The etch step (*Ge)(*GeH)(*Si)Si(OH) + H2O(g) → (*Ge)(*Si)Si(OH)2 + *GeH2 (H2O breaking the Si-Ge dimer bond) on Si0.5Ge0.5(100) with Si–OH and Ge–H on every dimer, alternating between the two sides of the row (reactant geometry at Si: r(Si–O) = 1.66, r(Si–Si) = 2.36, r(Si–Ge) = 2.40 and 2.46 Å, scissile bond 2.46 Å, A_cell = 1.22 nm²) was studied in transition-state theory on HSE06-D3(BJ)//r²SCAN+rVV10 with a ωB97M-V cluster correction (remark: r2SCAN+rVV10 missed its lab check on barriers; one random arrangement of the alloy), where its common logarithm of the rate in s⁻¹ per empty site for crossing the barrier from the gas at 1 Torr and 25 °C equals -11.4, its common logarithm of the rate in s⁻¹ per empty site for crossing the barrier from the gas at 1 Torr and 250 °C equals -5.5, its common logarithm of the rate in s⁻¹ per empty site for crossing the barrier from the gas at 1 Torr and 600 °C equals -2.2, its log10(k/s⁻¹) for barrier crossing from the adsorbed state at 25 °C equals -11.0, its log10(k/s⁻¹) for barrier crossing from the adsorbed state at 250 °C equals -1.1 and its log10(k/s⁻¹) for barrier crossing from the adsorbed state at 600 °C equals 4.1.
Within PBEsol ΔSCF on r²SCAN+rVV10 geometries, a C atom (bonded to 3 H and C; 3.7 Å above the adsorbate-free surface's top heavy atom) of intact adsorbed iPrOH on bare NiAl(110) (coverage 1.08 per nm²) (remark: not checked against measurements; the hole is probably overscreened in this small cell) is found to have a core-level C 1s binding-energy shift (relative to C bonded to 3 H and C in gaseous iPrOH, after adding the adsorbate-free surface's work function) of -0.51 eV.
Within r2SCAN meta-GGA, an O vacancy near an interface of the HfO2/SiO2/Si(001) stack (lower Si(001)/a-SiO2 interface (interface 4), 1.3 Å into the a-SiO2, site bonded to 2 Si) (remark: one site in one model; the same calculation in HSE06 missed its lab check) is found to have a defect effective U parameter centered on charge state +1 of -1.23 eV.
Within PBE0-D3(BJ)//ωB97X-D3(BJ), the gas-phase dissociation Ge(O)Me2 → Ge(O)Me + CH3 (remark: not checked against measurements) is found to have a BDE at 0 K of 2.79 eV.
The reaction O-H* + HfCl4 → O-HfCl3* + HCl on amorphous Al2O3 surface bearing 7.2 OH groups per nm² (surface cell area 1.11 nm²) was studied in rev-vdW-DF2//r²SCAN+rVV10 (remark: r2SCAN+rVV10 missed its lab check on barriers; includes a surface proton's move; one patch of a glass that a learned potential made; other bonds change too; the saddle may be that of another motion; the slab has a lower form), where its activation energy from the adsorbed state equals 0.83 eV.
An O atom (bonded to 2 In and 1 Ga; to 2 In and 2 Ga without the defect; 2.69 Å from the defect) at interstitial H (charge +1; as a hydroxyl; nearest metals Ga at 2.3 Å, In at 2.5 Å, Ga at 2.7 Å, Ga at 2.8 Å and In at 3.1 Å) in amorphous In-Ga-O with In:Ga = 1:2 was studied in LAK on r²SCAN geometries (remark: such values missed their lab check; a learned potential made the glass), where its NQCC C_Q for ¹⁷O equals 4.81 MHz.
Within r²SCAN+rVV10 on rescaled rev-vdW-DF2 geometries, the Ru(10-11) slab with a single Mo-for-Ru substitution at 4.4 Å depth (remark: the same calculation in rev-vdW-DF2 missed its lab check on pure metals) is found to have an E_f(Mo_Ru) with respect to solid Mo and Ru of -0.25 eV.
Within B2GP-PLYP-D3(BJ)//ωB97X-D3(BJ), the reaction HfCl3(OSiH3)(g) + e⁻ → HfCl2(OSiH3)⁺(g) + Cl⁻(g) + e⁻ (remark: not checked against measurements) is found to have a thermodynamic threshold (T = 0 K) of 9.05 eV.
One impact of a neutral 35 eV Ar atom on bare W(110) slab (perpendicular incidence, nominal impact point 0.1 Å from the topmost W, incidence axis 0.10 Å from W in the top layer and 1.48 Å from W 2.1 Å below that layer, T_s = 0 K) was studied in PBEsol molecular dynamics (remark: not checked against measurements; one trajectory, not a mean), where its kinetic energy of the reflected argon atom equals 17.00 eV and its reflected Ar energy as a percentage of its incident energy equals 48.6 %.
Within ωB97M-V//ωB97X-D3(BJ), dissociative electron attachment to gas-phase Y(NH2)3 forming NH2⁻ and Y(NH2)2 (remark: not checked against measurements) is found to have a thermodynamic threshold (T = 0 K) of 3.58 eV.
SrAu2In2 (space group Pnma, No. 62) (r2SCAN cell and atomic positions, with c > a > b) was studied in DFT (PBEsol), where its a-axis ρ₀λ figure of merit in the constant-mean-free-path approximation equals 23.6 ×10⁻¹⁶ Ω m², its b-axis ρ₀λ figure of merit in the constant-mean-free-path approximation equals 14.4 ×10⁻¹⁶ Ω m², its product of bulk resistivity and electron mean free path for current along c, with constant mean free path equals 26.0 ×10⁻¹⁶ Ω m² and its resistivity-mean free path product ρλ in the constant-λ approximation (from the orientationally averaged conductivity) equals 20.0 ×10⁻¹⁶ Ω m².
Within r²SCAN+rVV10, monoclinic (P21/c) ZrO2 with Al on 18.8% of the cation sites and compensating vacancies on 4.69% of the O sites (stress-free, one quasi-random Zr26Al6O61 cell) is found to have a beta angle of the monoclinic unit cell of 98.2 deg and a V per cation of 33.72 Å^3.
the F_O defect in a-In-Zn-O (In/Zn = 1/3) (O site originally coordinated by three Zn at 1.95, 2.00 and 2.03 Å and one In at 2.05 Å) was studied in r2SCAN meta-GGA (remark: a learned potential made the glass; not checked against measurements; one site in one model; in a larger cell the conduction band may take its electrons; includes a lasting rearrangement of the glass), where its (−/+) transition level below the conduction band equals -1.59 eV.
Within r²SCAN+rVV10, single Cd atom on freestanding pristine monolayer WSe2 in the 1H phase (at the first-order saddle point of the penetration path) is found to have an energy cost of deforming the sheet of 6.55 eV.
A C atom (in C3H7Cl2Si; bonded to 2 H and 2 C) of reacted Si(nPr)Cl3 (split into C3H7Cl2Si (on Cu) and Cl (on Cu)) on clean (111) surface of copper (surface coverage 1.14 nm⁻²) was studied in r²SCAN+rVV10 (remark: other products may be lower), where its shortest C–H bond length equals 1.09 Å, its longest C-H bond distance equals 1.11 Å, its length of the C–C bond equals 1.52 Å and its Δz above the uppermost heavy atom of the adsorbate-free surface equals 3.2 Å.
The reaction O-H* + RuO4 → O-RuO3(OH)* at a full inhibitor layer of 2,2,6,6-tetramethyl-3,5-heptanedione (enol) (bound by Hthd + OH* → C11H19O2* + H2O; 1.4 per nm²) on amorphous SiO2 with 4.1 OH per nm² (1.45 nm² cell) was studied in HSE06-D3(BJ)//r²SCAN+rVV10 (remark: not checked against measurements; one patch of a glass that a learned potential made; the reference layer relaxed to a lower form; the slab has a lower form), where its apparent barrier (transition state vs. separated reactants) equals 1.20 eV, its activation energy from the adsorbed state equals 1.67 eV, its ΔE‡ shift of the TS level by the inhibitor (inhibited − uninhibited, best site on each) equals 0.39 eV and its reaction energy to the adsorbed products, relative to the separated reactants equals 0.76 eV.